{"compound": "the reaction HCOOH* → CHOH* + O* on Ir(211) precovered with 9.1 CO per nm²", "system": "1.09 nm² cell", "method": "rev-vdW-DF2", "remark": "the barrier may be too high, as the path starts above the reactants' lowest state", "TS O···C distance (bond cleavage) [Å]": 1.98, "abs(ν_imag) at the TS, rigid slab [1/cm]": 213, "net atomic Bader charges summed over the adsorbate in the transition state [e]": -0.53, "ΔZPE‡ (forward) [eV]": -0.08}
{"compound": "the reaction cyclo[CH(O)CHCHCHCH]* → (Cp)* + O* on Cu(111)", "method": "rev-vdW-DF2", "TS O···C distance (bond cleavage) [Å]": 1.87, "abs(ν_imag) at the TS, rigid slab [1/cm]": 436, "net atomic Bader charges summed over the adsorbate in the transition state [e]": -0.85, "ΔZPE‡ (forward) [eV]": -0.04}
{"compound": "HCOOH* → CHOH* + O* on Ru(0001) with 1.9 chd per nm²", "system": "1.59 nm² cell, chd: 1,3-cyclohexadiene", "method": "rev-vdW-DF2", "TS O···C distance (bond cleavage) [Å]": 1.82, "abs(ν_imag) at the TS, rigid slab [1/cm]": 274, "net atomic Bader charges summed over the adsorbate in the transition state [e]": -0.74, "ΔZPE‡ (forward) [eV]": -0.03}